| Compound | Space group | Functional | Remark | Energy relative to the composition-weighted average of Zr2Ge and Ti2Ge in their I4/mcm forms [meV per atom] |
|---|---|---|---|---|
| ZrTi3Ge2 | Fmm2 | AM05 | doubtful: it includes the strain energy of another functional's geometry | 29.57 |